Simulation summary

[r2SCAN] Au₃AgSr₃ (C2/m): nearest neighbours (Ag–Au) = 2.75 Å, nearest neighbours (Au–Au) = 2.83 Å, nearest neighbours (Sr–Ag) = 3.22 Å, nearest neighbours (Sr–Au) = 3.24 Å
[r2SCAN] La5Sc (P-62m): nearest neighbours (La–La) = 3.41 Å, nearest neighbours (La–Sc) = 3.54 Å
[r2SCAN] AgNi₈Sc₃ (R3m): nearest neighbours (Ni–Ni) = 2.38 Å, nearest neighbours (Sc–Ni) = 2.73 Å, nearest neighbours (Ni–Ag) = 2.80 Å
[r2SCAN] MoW₄Ta₃ (P4/mmm): nearest neighbours (W–Mo) = 2.75 Å, nearest neighbours (Ta–W) = 2.78 Å
[r2SCAN+rVV10] Sr₃N (P6₃/mcm): nearest neighbours (Sr–N) = 2.58 Å
[r2SCAN+rVV10] CoMgLa₂Sb (P4/mmm): nearest neighbours (Mg–Co) = 2.47 Å, nearest neighbours (La–Co) = 2.57 Å, nearest neighbours (La–Sb) = 3.56 Å
[r2SCAN+rVV10] TiSbS₄ (C2/m): nearest neighbours (Ti–S) = 2.44 Å, nearest neighbours (Sb–S) = 2.56 Å
[r2SCAN+rVV10] C14H17Cl3CuN2O2 (P-1): nearest neighbours (H–C) = 1.08 Å, nearest neighbours (C–O) = 1.29 Å, nearest neighbours (N–C) = 1.29 Å, nearest neighbours (C–C) = 1.38 Å, nearest neighbours (C–Cl) = 1.77 Å, nearest neighbours (N–Cu) = 1.90 Å